Simulation summary

Ru segregated at the Σ5 (310)[001] symmetric tilt grain boundary in bcc Mo, one segregated atom for every 0.78 nm² of boundary / DFT-r2SCAN (remark: only its sign was checked against measurements) / Rice-Wang ΔW_sep per solute, no solute migration to a better surface site after cleavage (< 0 embrittling) -0.20 eV / change in work of separation per unit area (solute left in its as-cleaved position) -0.04 J m⁻²
Si at the Cu/β-Si3N4 coincidence phase boundary, (111) plane of Cu against (0001) plane of β-Si3N4, one solute atom per 0.50 nm², with Si3N4 strained -0.3% and -0.3% to fit a 9:1 surface-cell match at 0° rotation / RPBE (remark: the same calculation in r2SCAN missed its lab check; an idealized interface, with no sites tried inside the Si3N4; the conductor would break within itself first; the fracture surfaces are metastable; includes a transfer of charge that parted faces wouldn't have) / Rice-Wang change in work of separation per solute atom, solute on the Si3N4 fracture surface (negative if embrittling) 0.73 eV
Cl solute atom in the Σ9 (114)/[1-10] symmetric tilt GB of face-centred cubic Ir, one segregated atom for every 1.25 nm² of boundary / RPBE (remark: only its sign in r2SCAN was checked against measurements; the parted cell's thin grains changed as it relaxed) / Rice-Wang ΔW_sep per solute, no solute migration to a better surface site after cleavage (< 0 embrittling) -2.83 eV
interstitial H at the Σ11 (113)[1-10] symmetric tilt grain boundary in L12 Al3Sc, one segregated atom for every 1.11 nm² of boundary / DFT-PBEsol (remark: not checked against measurements) / Rice-Wang ΔW_sep per solute, no solute migration to a better surface site after cleavage (< 0 embrittling) -0.23 eV